Computed values

Task: estimate the PET-OMAD-S (machine-learned potential) result for Al2STe2 (space group Imm2).
Answer: enthalpy of formation -0.57 eV atom⁻¹